Calculated properties

crystal & symmetry & case & theory & remark & result \\
\hline
Cu & Fm-3m, #225 & interstitial S (S_i), under 1 bar each of H2S and H2, if no compound forms & PBEsol on rescaled r2SCAN geometries & not checked against measurements & log10 of the solubility in S atoms per host atom (100 °C) -40.8; log10 of the solubility in S atoms per host atom (400 °C) -23.7; log10 of the solubility in S atoms per host atom (800 °C) -15.7 \\
ScAl3 & Pm-3m, #221 & interstitial S (S_i), under 1 bar each of H2S and H2, if no compound forms & r2SCAN+rVV10 on rescaled r2SCAN geometries & not checked against measurements & log10 of the solubility in S atoms per host atom (100 °C) -30.2; log10 of the solubility in S atoms per host atom (400 °C) -17.5; log10 of the solubility in S atoms per host atom (800 °C) -11.5 \\
Pd & Fm-3m, #225 & one sulfur atom captured by a single vacancy, vacancies in equilibrium, under 1 bar each of H2S and H2, if no compound forms & RPBE on rescaled r2SCAN geometries & not checked against measurements; run without spin, though r2SCAN would give the crystal moments & log10 of the solubility in S atoms per host atom (100 °C) -7.7; log10 of the solubility in S atoms per host atom (400 °C) -4.8; log10 of the solubility in S atoms per host atom (800 °C) -3.3 \\
AlCo & Pm-3m, #221 & interstitial S (S_i), under 1 bar of S2, if no compound forms & RPBE on rescaled r2SCAN geometries & not checked against measurements; run without spin, though r2SCAN would give the crystal moments; the small cell strains the interstitial, raising its energy & log10 of the solubility in S atoms per host atom (100 °C) -68.1; log10 of the solubility in S atoms per host atom (400 °C) -39.8; log10 of the solubility in S atoms per host atom (800 °C) -26.6 \\
Al2Cu & I4/mcm, #140 & interstitial S (S_i), under 1 bar of S2, if no compound forms & PBEsol on rescaled r2SCAN geometries & not checked against measurements & log10 of the solubility in S atoms per host atom (400 °C) -3.1; log10 of the solubility in S atoms per host atom (800 °C) -3.9 \\
Rh & Fm-3m, #225 & interstitial S (S_i), under 1 bar each of H2S and H2, if no compound forms & r²SCAN & not checked against measurements & log10 of the solubility in S atoms per host atom (100 °C) -31.2; log10 of the solubility in S atoms per host atom (400 °C) -18.6; log10 of the solubility in S atoms per host atom (800 °C) -12.7 \\
Ir & Fm-3m, #225 & one sulfur atom captured by a single vacancy, vacancies in equilibrium, under 1 bar of S2, if no compound forms & r²SCAN & not checked against measurements & log10 of the solubility in S atoms per host atom (100 °C) -29.7; log10 of the solubility in S atoms per host atom (400 °C) -18.1; log10 of the solubility in S atoms per host atom (800 °C) -12.7 \\
TiN & Fm-3m, #225 & interstitial S (S_i), S takes a site of N and pushes that atom out, under 1 bar of S2, if no compound forms & PBEsol on rescaled r2SCAN geometries & not checked against measurements; the small cell strains the interstitial, raising its energy & log10 of the solubility in S atoms per host atom (100 °C) -92.2; log10 of the solubility in S atoms per host atom (400 °C) -53.1; log10 of the solubility in S atoms per host atom (800 °C) -34.9 \\
W & Im-3m, #229 & interstitial S (S_i), under 1 bar of S2, if no compound forms & RPBE on rescaled r2SCAN geometries & not checked against measurements & log10 of the solubility in S atoms per host atom (100 °C) -78.4; log10 of the solubility in S atoms per host atom (400 °C) -45.6; log10 of the solubility in S atoms per host atom (800 °C) -30.4 \\
Mo & Im-3m, #229 & one sulfur atom captured by a single vacancy, vacancies in equilibrium, under 1 bar each of H2S and H2, if no compound forms & RPBE on rescaled r2SCAN geometries & not checked against measurements & log10 of the solubility in S atoms per host atom (100 °C) -23.0; log10 of the solubility in S atoms per host atom (400 °C) -13.1; log10 of the solubility in S atoms per host atom (800 °C) -8.4 \\
AlNi & Pm-3m, #221 & interstitial S (S_i), under 1 bar each of H2S and H2, if no compound forms & PBEsol on rescaled r2SCAN geometries & not checked against measurements & log10 of the solubility in S atoms per host atom (100 °C) -54.5; log10 of the solubility in S atoms per host atom (400 °C) -31.0; log10 of the solubility in S atoms per host atom (800 °C) -20.0 \\